Calculated properties

compound & space group & theory & ΔH$_f$ [eV per atom] & measured \\
\hline
Nb$_2$CCl$_2$ & R$\bar{3}$m & r2SCAN+rVV10 & -1.16 & - \\
Li$_3$Mn$_2$In$_3$O$_8$ & P$\bar{4}$m2 & r2SCAN+U & -1.99 & - \\
Sc$_2$Pt & Pnma & r2SCAN meta-GGA & -1.05 & - \\
CrBr$_2$ & Pnnm & r2SCAN+U+rVV10 & -0.95 & CrBr2 (monoclinic, C2/m): formation enthalpy = -302.1 kJ/mol (298 K) \\
Lu5As3P & P4/nmm & r2SCAN meta-GGA & -1.46 & - \\
HfFe$_4$Sn & F$\bar{4}$3m & r2SCAN meta-GGA & -0.12 & - \\
SrAl2O(BO3)2 & R32 & HSE06 hybrid DFT & -2.96 & - \\
W3ReB4 & Amm2 & r2SCAN meta-GGA & -0.29 & - \\
Li3Co2FeO6 & C2/m & r2SCAN+U & -1.71 & - \\
LaNiPt$_4$ & P6/mmm & r2SCAN meta-GGA & -0.76 & - \\
Rh$_3$Pb$_2$Bi & P$\bar{6}$2m & r2SCAN meta-GGA & -0.11 & - \\
cubic RbGeBr3 & Pm-3m & r2SCAN+rVV10 & -1.16 & - \\
HgSc2Se4 & P-3m1 & r2SCAN+rVV10 & -1.39 & - \\
TlOCl & Pmmn & r2SCAN meta-GGA & -0.82 & - \\
Lu$_4$Pt$_7$Ge$_6$ & Im$\bar{3}$m & r2SCAN meta-GGA & -0.97 & - \\
Cs$_2$Se & Cmce & rev-vdW-DF2 & -1.05 & - \\
CsDyZnTe$_3$ & Cmcm & DFT (PBE) & -1.11 & - \\
RbCaF3 & Pm-3m & DFT (PBE) & -3.45 & - \\
LiLaB$_2$O$_5$ & C2 & r2SCAN meta-GGA & -2.95 & - \\
half-Heusler TaPtGa & - & DFT (PBE) & -0.58 & - \\
Ca2Ti2Ni3Si3 & Pm & DFT (PBE) & -0.65 & - \\
wurtzite BP & - & HSE06 hybrid DFT & -0.48 & BP (cubic, F-43m): formation enthalpy = -27.6 kcal/mol (298 K) \\
TlRh$_2$SbO$_6$ & R$\bar{3}$ & r2SCAN+rVV10 & -1.16 & - \\
PuRu$_2$Si$_2$ & I4/mmm & DFT (PBE) & -0.70 & - \\